Calculated properties

Task: estimate the PBE+D3(BJ) result for Ga8Te3Se3S2 [Pm].
Answer: hole mass (harmonic mean over directions) 0.220 m_e

Task: estimate the PBEsol result for rutile tungsten dioxide (+1.6% (001) biaxial strain).
Answer: lattice constant a 5.044 Å, lattice constant c 2.655 Å, density 10.61 g/cm³, mean distance to the nearest neighbour 1.995 Å, shortest distance from O to its first shell of neighbours 1.995 Å and longest distance from O to its first shell of neighbours 2.057 Å
Experiment gives unstrained WO2 (MoO2 type, monoclinic, P21/c) a density of 10.82 g/cm³ (X-ray).

Task: estimate the PBEsol result for ordered In0.25Ga0.5Al0.25As [#6] (uniaxially strained by +2.4% along [010]).
Answer: electron effective mass 0.03 m_e

Task: estimate the r2SCAN result for LuBaPI2 [P-6m2] (at 6 GPa).
Answer: calculated band gap 0.68 eV

Task: estimate the PBE result for TiNbO4 [Cmmm].
Answer: density of states within about 0.2 eV of the Fermi level 0.601 states/eV per atom

Q: What does PBE+D3(BJ) give for CaZrO2I2 [P4mm]?
A: The formation energy is -2.59 eV/atom.

Task: estimate the PBE result for ordered Sn0.5Ge0.25Si0.25 [#25] (-2% (001) biaxial strain).
Answer: energy relative to the unstrained cell 6.665 meV/atom and mean in-plane stress, positive in tension -1.864 GPa

Task: estimate the PBE result for a sheet of BiSb3Se2Te4.
Answer: electron affinity 4.44 eV